{"compound": "La4Au2O9", "space_group": "Pbcn", "method": "r²SCAN", "G [GPa]": 46, "Young's modulus (Y) [GPa]": 122}
{"compound": "Cu2CdSnTe3S", "space_group": "Cm", "method": "r2SCAN+rVV10", "heat of formation [eV per atom]": -0.29}
{"compound": "Tl2TiO3", "space_group": "Pnma", "method": "HSE", "theoretical band gap [eV]": 2.56}
{"compound": "La4Ir6O19", "space_group": "I23", "method": "r²SCAN", "largest atom-resolved magnetic moment [μB]": 0.63, "magnetization [T]": 0.06, "energy advantage of parallel spin alignment over the best alternative arrangement [meV per magnetic atom]": -8}
{"compound": "Zr4RuPd", "space_group": "P4/mcc", "method": "r²SCAN", "density [g/cm^3]": 7.83, "E_hull (compound itself excluded from the hull) [meV atom⁻¹]": 64, "E_coh per atom [eV per atom]": 5.95, "total density of states (TDOS) at E_F [per eV per atom]": 0.91}
{"compound": "Ti4InAlN2", "space_group": "Pmma", "method": "r²SCAN", "heat of formation [eV per atom]": -1.25}
{"compound": "Mn(IO3)2", "space_group": "P21", "system": "temperature: 300, mass of: Mn, mass: 13.9", "method": "Boltzmann equation in r2SCAN+U, with Mn's mass set to 13.9", "remark": "without scattering by spins", "κ_l,avg (300 K, BTE, r2SCAN+U, mass of one element modified) [W/m-K]": 2.07, "largest eigenvalue of the κ_l tensor at room temperature (Peierls–Boltzmann equation, r2SCAN+U, mass of one species rescaled) [W/m-K]": 2.54, "κ_lat along the lowest-conductivity axis (T = 300 K, BTE, r²SCAN+U, mass of one atomic species changed) [W/m-K]": 1.31, "r²SCAN+U Boltzmann-transport phonon thermal conductivity anisotropy factor (maximum/minimum) at room temperature with one element's atomic mass altered": 1.94, "average isotopically pure lattice thermal conductivity at room temperature (BTE, r2SCAN+U, atomic mass of one element modified) [W/m-K]": 2.07, "a-axis phonon thermal conductivity κ_ph at room temperature (Boltzmann transport, r2SCAN with Hubbard U, one element's mass artificially changed) [W/m-K]": 2.53}
{"compound": "ordered Mg0.75Hg0.25Se", "space_group": "P-43m", "system": "gap: HSE06, wavelength: 589, thickness: 500", "method": "an independent-particle absorption spectrum (r2SCAN+rVV10, shifted to HSE06's gap)", "theoretical optical absorption edge minus bandgap [eV]": 0.02, "real refractive index (589 nm)": 2.51, "optical birefringence at 589 nm": 0.000}
{"compound": "β-TeO3", "method": "a photodiode's simulation (drift-diffusion, with HSE06's gap and AMSET on r2SCAN's bands)", "bandwidth (BW) as a photodiode [GHz]": 0.62, "bandwidth-efficiency product [GHz]": 0.39, "J_sat [A/cm²]": 172.1, "QE (λ = 355 nm) [%]": 63}
{"compound": "Pt3S2", "space_group": "R32", "method": "r2SCAN, intrinsic part, bands filled at 300 K", "r2SCAN spin Hall conductivity with spin polarization parallel to the spin current [ħ/e S/cm]": 108, "spin Hall conductivity (r2SCAN) [ħ/e S/cm]": 241}
{"compound": "LaIrGeSi2", "space_group": "I4mm", "method": "r²SCAN", "V/N [A^3/atom]": 18.8}
{"compound": "Li5MgIn2", "space_group": "R-3m", "method": "GGA-PBEsol", "ρ(300 K) [μΩ·cm]": 11.0}
{"compound": "EuGd3S4", "space_group": "Pmmm", "method": "r²SCAN", "magnetic moment per atom [Bohr magnetons per atom]": 0.00}
{"compound": "ZrTi4N2", "space_group": "R-3m", "method": "r2SCAN+D4", "V/N [A^3/atom]": 13.8}
{"compound": "Ba5Bi3O11", "space_group": "Amm2", "method": "r2SCAN+rVV10", "heat of formation [eV per atom]": -2.17}
{"compound": "SnVO4", "space_group": "I41md", "system": "temperature: 300", "method": "r²SCAN", "four-phonon contribution to the total scattering rate of heat-carrying phonons at room temperature (BTE, r2SCAN) [%]": 28.5, "phonon mean free path at which the normalized cumulative κ_L reaches 0.5 (BTE with r2SCAN, T = 300 K) [nm]": 3.0}
{"compound": "Al4CO4", "space_group": "Cmc21", "method": "r2SCAN+rVV10", "maximum zone-center phonon frequency without the nonanalytic correction [cm^-1]": 923, "frequency of the most intense Raman mode in the 120–400 cm⁻¹ range [cm^-1]": 185, "Raman efficiency of the most intense line between 120 and 400 cm⁻¹ [10⁻⁹ per cm and steradian]": 16.2, "peak area of the strongest Raman mode in the 120–400 cm⁻¹ region normalized to the area of the entire spectrum [%]": 20, "total Raman dS/dΩ (non-LO modes, 120–400 cm⁻¹) [10⁻⁹ per cm and steradian]": 35.5}
{"compound": "CaLa2Te4", "space_group": "I-42d", "method": "r2SCAN+rVV10", "r2SCAN Boltzmann-transport lattice thermal conductivity κ_l along the best-conducting direction at room temperature [W/m-K]": 1.00}
{"compound": "Co2Si3", "space_group": "Pcca", "method": "r²SCAN", "heat of formation [eV per atom]": -0.19}
{"compound": "Cd3Se2S", "space_group": "Cmc21", "method": "r²SCAN", "static k value": 9.6}
{"compound": "beta-SrSi2", "space_group": "I41/amd", "method": "r2SCAN, quasi-harmonic to first order", "direction-averaged linear expansion coefficient α_L(300 K) computed with the r2SCAN functional [ppm/K]": 16.2, "linear thermal expansivity α averaged from 300 K to 1000 K using the r2SCAN meta-GGA [ppm/K]": 17.4, "mode-averaged Grüneisen parameter at room temperature calculated with the r²SCAN functional": 1.57, "isochoric temperature derivative of pressure at room temperature from r2SCAN [MPa/K]": 2.61}
{"compound": "Sr4BiNTe(101)", "space_group": "I4mm", "method": "r2SCAN+rVV10", "remark": "may be polar", "surface energy σ [J/m²]": 0.82}
{"compound": "SrLaMgTaO6", "space_group": "Pc", "method": "r²SCAN", "V/N [A^3/atom]": 12.7}
{"compound": "GaCrO3(53-1)", "space_group": "C2/c", "method": "r2SCAN+U", "surface energy σ [J/m²]": 1.34}